Calculated properties

* Al(CH3)2 adsorbed on Al-terminated RuAl(100) precovered with 1.9 tmm per nm², 1.07 nm² cell, tmm: trimethylenemethane: rev-vdW-DF2 net adsorbate charge (Bader partitioning of the electron density) 0.40 e, adsorbate-induced work function change -0.05 eV, top harmonic vibrational frequency of the adsorbed species 3029 cm^-1
* CH3C(CH2)N on Si-terminated CoSi2(111) with 5.4 N atoms per nm² preadsorbed, 1.12 nm² cell: rev-vdW-DF2 (remark: the surface itself rearranges; the layer has a lower arrangement that the search missed; may include a further rebuilding of the surface; the layer is metastable) net adsorbate charge (Bader partitioning of the electron density) -1.35 e, top harmonic vibrational frequency of the adsorbed species 3040 cm^-1
* atomic H adsorbed on Ru(10-15) precovered with 1.2 cymene per nm², 1.69 nm² cell, cymene: p-cymene: rev-vdW-DF2 net adsorbate charge (Bader partitioning of the electron density) -0.29 e, adsorbate-induced work function change -0.06 eV, top harmonic vibrational frequency of the adsorbed species 1130 cm^-1
* adsorbed AlI3 on the mixed Al/Ni-terminated (110) surface of NiAl with an ethylcyclopentadienyl (EtCp) precoverage of 3.0 per nm², 1.64 nm² cell: rev-vdW-DF2 (remark: an adsorbed state may be short-lived; it may split as it lands) net adsorbate charge (Bader partitioning of the electron density) -0.03 e, adsorbate-induced work function change 1.31 eV, top harmonic vibrational frequency of the adsorbed species 362 cm^-1
* HCl on Si-terminated NbSi2(10-12) with 5.2 Cl atoms per nm² preadsorbed, 1.53 nm² cell: rev-vdW-DF2 net adsorbate charge (Bader partitioning of the electron density) -0.02 e, adsorbate-induced work function change 0.05 eV, top harmonic vibrational frequency of the adsorbed species 2540 cm^-1
* Cp adsorbed on Co/Si-terminated CoSi(100) precovered with 15.4 Si per nm², 1.17 nm² cell: rev-vdW-DF2 net adsorbate charge (Bader partitioning of the electron density) -1.75 e, adsorbate-induced work function change -0.45 eV, top harmonic vibrational frequency of the adsorbed species 3109 cm^-1
* SiH2Cl2 adsorbed on Si-terminated tetragonal WSi2(112) precovered with 4.0 N(CH3)2 per nm², 1.24 nm² cell: rev-vdW-DF2 net adsorbate charge (Bader partitioning of the electron density) -0.01 e, adsorbate-induced work function change 0.14 eV, top harmonic vibrational frequency of the adsorbed species 2227 cm^-1
* MoCl4 on Si-terminated Mo3Si(110) with 14.8 H atoms per nm² preadsorbed, 1.35 nm² cell: rev-vdW-DF2 (remark: an adsorbed state may be short-lived) net adsorbate charge (Bader partitioning of the electron density) -1.11 e, adsorbate-induced work function change 0.10 eV, top harmonic vibrational frequency of the adsorbed species 359 cm^-1
* MeOH adsorbed on AlN(0001), with three F for every four top Al atoms, coverage 1.00 per nm², intact: r2SCAN+rVV10 (remark: the slab has an unscreened polarization field; a bond of the surface opens) Bader net charge on the adsorbed molecule or its fragments 0.01 e, vacuum-level change caused by the adsorbate -0.18 eV
* clean alpha-phase Al2O3(1-102) substrate after BCl3 adsorption, coverage 0.82 per nm², intact: r2SCAN+rVV10 Bader net charge on the adsorbed molecule or its fragments -0.04 e, vacuum-level change caused by the adsorbate 0.44 eV
* Hf(N(CH3)2)2Cp(NH) adsorbed on Hf/N-terminated HfN(100): rev-vdW-DF2 net adsorbate charge (Bader partitioning of the electron density) -1.08 e, ΔWF on adsorption, 1.54 nm² per adsorbate 0.10 eV, top harmonic vibrational frequency of the adsorbed species 3424 cm^-1
* atomic I adsorbed on Ni/Si-terminated NiSi(111) precovered with 7.8 Ni per nm², 1.16 nm² cell: rev-vdW-DF2 net adsorbate charge (Bader partitioning of the electron density) -0.28 e, adsorbate-induced work function change 0.16 eV, top harmonic vibrational frequency of the adsorbed species 130 cm^-1
* Pt(MeCp)Me3 adsorbed on hydroxylated monoclinic HfO2(001), with 7.6 bridging OH per nm², coverage 0.95 per nm², intact: r2SCAN+rVV10 Bader net charge on the adsorbed molecule or its fragments 0.03 e, vacuum-level change caused by the adsorbate -0.57 eV
* RuCp2 adsorbed on fluorinated rutile GeO2(110), with 5.6 terminal F and 5.6 bridging F per nm², coverage 0.93 per nm², intact: r2SCAN+rVV10 (remark: the gap nearly closes, so it's sensitive to the cell and method) Bader net charge on the adsorbed molecule or its fragments 0.49 e, vacuum-level change caused by the adsorbate -2.32 eV, absolute Hirshfeld spin moment of the adsorbate 0.45 Bohr magnetons
* CH3O on Rh(100): rev-vdW-DF2 net adsorbate charge (Bader partitioning of the electron density) -0.41 e, ΔWF on adsorption, 1.16 nm² per adsorbate -0.36 eV, top harmonic vibrational frequency of the adsorbed species 2993 cm^-1
* C2H4 adsorbed on bare Cu2O(111), coverage 0.81 per nm², intact: r2SCAN+rVV10 Bader net charge on the adsorbed molecule or its fragments -0.01 e, vacuum-level change caused by the adsorbate -0.36 eV